{"formula": "aqueous conversion of [MoO2(C2H3O3)(OH)(H2O)] (distorted octahedral, singlet, ligand bound by 1 alcohol OH and 1 carboxyl O, protonated at coordinated alcohol O) to [MoO2(C2H3O3)(OH)] (trigonal bipyramidal, singlet, ligand bound by 1 alcohol O and 1 carboxyl O, protonated at carboxyl O)", "case": "balanced by liquid water; ligand, in any protonation state: glycolate", "xc": "PBE0-D3(BJ)/SMD//B3LYP-D4 with no outer waters", "remark": "not checked against measurements", "standard Gibbs energy change (ΔG°, 25 °C) [kJ/mol]": -6.3}
{"formula": "aqueous conversion of [FeCl2(OH)(H2O)2] (distorted trigonal bipyramidal, sextet) to [FeCl2(OH)(H2O)] (tetrahedral, sextet)", "case": "balanced by liquid water", "xc": "ωB97M-V/SMD//B3LYP-D4 with no outer waters", "remark": "not checked against measurements", "standard Gibbs energy change (ΔG°, 25 °C) [kJ/mol]": 1.9}
{"formula": "aqueous conversion of [Ga(C2H8N2)(OH)(H2O)3]²⁺ (octahedral, singlet, ligand bound by 2 amine N) to [Ga(C2H9N2)(OH)2(H2O)2]²⁺ (trigonal bipyramidal, singlet, ligand bound by 1 amine N, protonated at amine N)", "case": "balanced by liquid water; ligand, in any protonation state: ethylenediamine", "xc": "r2SCAN-D4/SMD//B3LYP-D4 with no outer waters", "remark": "not checked against measurements", "standard Gibbs energy change (ΔG°, 25 °C) [kJ/mol]": 9.8}
{"formula": "aqueous conversion of [Ca(C2H3O2)(H2O)6]⁺ (dodecahedral, singlet, ligand bound by 2 carboxyl O) to [Ca(C2H3O2)(H2O)7]⁺ (square antiprismatic, singlet, ligand bound by 1 carboxyl O)", "case": "balanced by liquid water; ligand, in any protonation state: acetate", "xc": "ωB97M-V/SMD//B3LYP-D4 with 12 explicit outer waters and a learned potential's vibrations", "remark": "not checked against measurements; unsure by about 10 kJ/mol", "standard Gibbs energy change (ΔG°, 25 °C) [kJ/mol]": 14.0}
{"formula": "the aqueous conversion of [Zn(C2H7NO)(OH)(H2O)]⁺ (distorted tetrahedral, singlet, ligand bound by 1 alcohol OH and 1 amine N, protonated at coordinated alcohol O) to [Zn(C2H7NO)(OH)(H2O)3]⁺ (trigonal bipyramidal, singlet, ligand bound by 1 amine N, protonated at alcohol O)", "case": "balanced by liquid water; ligand, in any protonation state: ethanolamine", "xc": "PBE0-D3(BJ)/SMD//B3LYP-D4 with no outer waters", "remark": "not checked against measurements", "standard Gibbs energy change (ΔG°, 25 °C) [kJ/mol]": 12.7}
{"formula": "aqueous conversion of [Ca(C2H6O7P2)(H2O)5] (capped trigonal prismatic, singlet, ligand bound by 2 phosphoryl O, protonated at alcohol O and phosphoryl O ×2) to [Ca(C2H6O7P2)(H2O)4] (octahedral, singlet, ligand bound by 2 phosphoryl O, protonated at alcohol O and phosphoryl O ×2)", "case": "balanced by liquid water; ligand, in any protonation state: 1-hydroxyethane-1,1-diphosphonate", "xc": "ωB97M-V/SMD//B3LYP-D4 with no outer waters", "remark": "not checked against measurements", "standard Gibbs energy change (ΔG°, 25 °C) [kJ/mol]": 15.3}
{"formula": "aqueous conversion of [Cd(C2H8N2)(H2O)4]²⁺ (octahedral, singlet, ligand bound by 2 amine N) to [Cd(C2H8N2)(H2O)3]²⁺ (trigonal bipyramidal, singlet, ligand bound by 2 amine N)", "case": "balanced by liquid water; ligand, in any protonation state: ethylenediamine", "xc": "PBE0-D3(BJ)/SMD//B3LYP-D4 with no outer waters", "remark": "not checked against measurements", "standard Gibbs energy change (ΔG°, 25 °C) [kJ/mol]": 4.3}
{"formula": "the aqueous conversion of [TiO(SO4)(H2O)4] (distorted octahedral, singlet, ligand bound by 1 sulfuryl O) to [Ti(SO4)(OH)2(H2O)3] (octahedral, singlet, ligand bound by 1 sulfuryl O)", "case": "balanced by liquid water; ligand, in any protonation state: sulfate", "xc": "ωB97M-V/SMD//B3LYP-D4 with no outer waters", "remark": "not checked against measurements", "standard Gibbs energy change (ΔG°, 25 °C) [kJ/mol]": 0.4}
{"formula": "the aqueous conversion of [TiCl(H2O)5]³⁺ (octahedral, singlet) to [TiCl(H2O)6]³⁺ (pentagonal bipyramidal, singlet)", "case": "balanced by liquid water", "xc": "ωB97M-V/SMD//B3LYP-D4 with no outer waters", "remark": "not checked against measurements", "standard Gibbs energy change (ΔG°, 25 °C) [kJ/mol]": 2.2}
{"formula": "aqueous conversion of [MoOF2(OH)(H2O)2] (distorted octahedral, doublet) to [MoOF2(OH)(H2O)] (trigonal bipyramidal, doublet)", "case": "balanced by liquid water", "xc": "PBE0-D3(BJ)/SMD//B3LYP-D4 with no outer waters", "remark": "not checked against measurements; a structure keeps a stray imaginary mode", "standard Gibbs energy change (ΔG°, 25 °C) [kJ/mol]": -3.9}
{"formula": "aqueous conversion of [Ti(C2O4)(OH)2(H2O)2] (distorted octahedral, singlet, ligand bound by 2 carboxyl O) to [TiO(C2O4)(H2O)4] (pentagonal bipyramidal, singlet, ligand bound by 2 carboxyl O)", "case": "balanced by liquid water; ligand, in any protonation state: oxalate", "xc": "r2SCAN-D4/SMD//B3LYP-D4 with no outer waters", "remark": "not checked against measurements", "standard Gibbs energy change (ΔG°, 25 °C) [kJ/mol]": 32.2}
{"formula": "the aqueous conversion of [Ti(C10H12N2O8)(H2O)] (distorted pentagonal bipyramidal, singlet, ligand bound by 2 amine N and 4 carboxyl O) to [Ti(C10H12N2O8)(H2O)2] (dodecahedral, singlet, ligand bound by 2 amine N and 4 carboxyl O)", "case": "balanced by liquid water; ligand, in any protonation state: ethylenediaminetetraacetate", "xc": "LC-ωPBE-D3(BJ)/SMD//B3LYP-D4 with no outer waters", "remark": "not checked against measurements", "standard Gibbs energy change (ΔG°, 25 °C) [kJ/mol]": 29.4}